monoclinic HfO2 [P21/c], N on O's site next to Si on Hf's site, charge -1, on the O site with 4 Hf at 2.14 to 2.25 Å, atom: Hf with 6 O at 2.07 to 2.27 Å and 1 N at 2.30 Å, 2.3 Å from the defect by PBEsol ΔSCF on r2SCAN geometries (remark: such values missed their lab check, which had only other elements; the frozen core may make Hf's shifts 10 to 20% too large) -> Hf 4f binding energy shift with respect to the pristine bulk -0.39 eV
amorphous HfO2 on amorphous SiO2, Hf atom (bonded to 6 O at 2.01 to 2.81 Å; 2.0 Å from the defect's centre; 4.8 Å into the amorphous HfO2 from the interface) at an O vacancy (charge 0; 5.5 Å into the amorphous HfO2 from the interface) in a stack by HSE06 ΔSCF (remark: atoms' shifts narrowly missed their lab check; one small model of the interface; the frozen core made Hf's shifts 21% too large in test molecules) -> Hf 4f chemical shift relative to the same atom in the absence of the defect -0.81 eV
amorphous HfO2 between TiN(001) electrodes with 5.2 more O per nm², Hf atom (bonded to 7 O at 2.04 to 2.25 Å; 3.4 Å into the amorphous HfO2 from the electrode's outer plane) in a stack by LAK ΔSCF on r2SCAN geometries (remark: atoms' shifts narrowly missed their lab check; one small model of the interface; the stack has a lower, rebuilt form; the shift's zero is unsure by a few tenths of an eV; the frozen core made Hf's shifts 21% too large in test molecules) -> ΔEB(Hf 4f) relative to the a-HfO2 average taken 3–5.5 Å from the metal electrode -0.06 eV